{"compound": "Mg3GeS2Se2", "space_group": "Cmmm, no. 65", "method": "DFT-r2SCAN", "V/N [Å³/atom]": 20}
{"compound": "Zr6Si2BC", "space_group": "C2/m, no. 12", "method": "SCAN", "density of states within about 0.2 eV of the Fermi energy [states/eV per atom]": 0.626}
{"compound": "Ti2MoGe6", "space_group": "C222, no. 21", "system": "+0.5% biaxial strain in the (001) plane", "method": "TASK", "density of states within about 0.2 eV of the Fermi energy [states/eV per atom]": 0.285}
{"compound": "rocksalt cadmium oxide", "method": "SevenNet-l3i5 (machine-learned potential)", "isotropic shear modulus μ (Hill approximation) [GPa]": 42.16, "Young's modulus (Voigt–Reuss–Hill average) [GPa]": 113.9, "elastic stiffness constant C11 [GPa]": 179.9, "elastic stiffness constant C12 [GPa]": 101.1, "elastic stiffness constant C44 [GPa]": 44.10, "ν_H": 0.351}
{"compound": "Pt8Sn", "space_group": "I4/mmm, no. 139", "method": "PET-OMat-S (machine-learned potential)", "isotropic shear modulus μ (Hill approximation) [GPa]": 37.67, "Young's modulus (Voigt–Reuss–Hill average) [GPa]": 106.9, "elastic stiffness constant C11 [GPa]": 298.6, "elastic stiffness constant C12 [GPa]": 163.1, "elastic stiffness constant C13 [GPa]": 206.4, "elastic stiffness constant C33 [GPa]": 244.4}
{"compound": "ScRh2Ga", "space_group": "Cmcm, no. 63", "method": "HSE12s", "calculated band-gap energy [eV]": 0.0}
{"compound": "In2Li2SrP2", "space_group": "R-3m", "method": "DFT-PBEsol", "enthalpy of formation [eV/atom]": -0.5}
{"compound": "ZnAl2S4 (zinc thioaluminate)", "space_group": "P-3m1, no. 164", "method": "HSE06+D3", "calculated lowest direct bandgap [eV]": 1.959, "m_h* (harmonic average over directions) [mₑ]": 0.543}
{"compound": "NaBeAs", "space_group": "P4/nmm", "method": "DFT-PBEsol", "remark": "without LO-TO splitting", "highest optical phonon frequency at Γ [cm⁻¹]": 534}
{"compound": "alpha-cadmium diphosphide", "system": "+1% biaxial strain in the (100) plane", "method": "GLLB-SC", "CBM effective mass [mₑ]": 0.56}
{"compound": "RuIrO4", "space_group": "Pmn2_1, no. 31", "system": "+1.2% biaxial strain in the (001) plane", "method": "DFT (LDA)", "E_strain [meV/atom]": 3.051, "average in-plane stress (σ_xx + σ_yy)/2 (tensile > 0) [GPa]": 3.929}
{"compound": "Fe7Pt", "space_group": "Cmmm, no. 65", "system": "-1% biaxial strain in the (010) plane", "method": "DFT-PBEsol", "total magnetic moment per atom [μB per atom]": 2.1}
{"compound": "CrCoPt2", "space_group": "P4/mmm, no. 123", "method": "DFT-PBEsol", "remark": "doubtful", "total magnetic moment per atom [μB per atom]": 0.3}
{"compound": "IrAl8", "space_group": "I4/mmm, no. 139", "system": "-1.5% biaxial strain in the (110) plane", "method": "PET-OMAD-S (machine-learned potential)", "V/N [Å³/atom]": 15}
{"compound": "ordered CuInTe1.5S0.5", "space_group": "C2, no. 5", "system": "+2.4% uniaxial strain along [001]", "method": "DFT-r2SCAN", "V/N [Å³/atom]": 28}
{"compound": "ordered PbSe0.5Te0.5", "space_group": "Pmn2_1, no. 31", "method": "r²SCAN+rVV10", "V/N [Å³/atom]": 32}
{"compound": "CaMgZnSi2", "space_group": "I-4m2, no. 119", "system": "on the lattice of CaAgZnSi2", "method": "HISS", "bulk modulus K [GPa]": 82}
{"compound": "Mn2FePdNi2", "space_group": "P3m1, no. 156", "method": "DFT-PBEsol", "total magnetic moment per atom [μB per atom]": 1.8}
{"compound": "ordered Si0.5Ge0.5", "space_group": "P-4m2, no. 115", "system": "+1.5% biaxial strain in the (100) plane, other dimensions held", "method": "DFT-r2SCAN", "50th-percentile optical transition energy [eV]": 3.860, "E_strain [meV/atom]": 5.874, "average in-plane stress (σ_xx + σ_yy)/2 (tensile > 0) [GPa]": 3.053}
{"compound": "GaAlPSb", "space_group": "P2/m", "method": "PET-OMAD-S (machine-learned potential)", "bulk modulus K [GPa]": 54}
{"compound": "Zn4Hg3Se3Te4", "space_group": "R3m", "method": "DFT-r2SCAN", "V/N [Å³/atom]": 29}
{"compound": "HfTa3N4", "space_group": "C2/m, no. 12", "system": "on the lattice of HfMo3N4", "method": "DFT-r2SCAN", "density of states within about 0.2 eV of the Fermi energy [states/eV per atom]": 0.292}
{"compound": "Ti5TaSb2", "space_group": "P-4m2", "system": "+2% uniaxial strain along [001]", "method": "DFT-r2SCAN", "average transverse strain [%]": -0.531}
{"compound": "Cd4MnS4Se", "space_group": "I-4", "system": "spins ferromagnetic", "method": "DFT-PBEsol", "enthalpy of formation [eV/atom]": -0.6}
{"compound": "Cu2ZrSe2Te", "space_group": "Imm2, no. 44", "method": "DFT (LDA)", "remark": "doubtful", "CBM effective mass [mₑ]": 1.39}
{"compound": "Pd3Co", "space_group": "P6_3/mmc, no. 194", "method": "DFT-r2SCAN", "cell parameter a [Å]": 5.423, "c-axis length [Å]": 4.465, "D_calc [g/cm^3]": 11.04, "⟨d_NN⟩ [Å]": 2.680}
{"compound": "CuCd2InS4", "space_group": "Cm", "method": "DFT-r2SCAN", "E_onset (α = 10 μm⁻¹) [eV]": 2.460, "reflectivity R(λ = 589 nm) [%]": 21.20, "real refractive index (589 nm)": 2.673, "k at 589 nm": 0.278, "real refractive index (193 nm)": 2.241, "k at 193 nm": 1.450}
{"compound": "SrBiFeNbO6", "space_group": "R3, no. 146", "system": "-2.25% biaxial strain in the (0001) plane", "method": "rSCAN", "total magnetic moment per atom [μB per atom]": 0.4}
{"compound": "Ca2Ni4AgP3", "space_group": "P-4m2", "method": "r²SCAN+rVV10", "V/N [Å³/atom]": 15}
{"compound": "CaCu4In", "space_group": "F-43m", "method": "MS1", "V/N [Å³/atom]": 15}
{"compound": "SnPtO4", "space_group": "I41md", "method": "DFT-HSE06", "calculated lowest direct bandgap [eV]": 2.674}
{"compound": "Mo3Cr2", "space_group": "P4/mmm", "system": "+2.4% uniaxial strain along [001]", "method": "DFT-r2SCAN", "average transverse strain [%]": -0.620}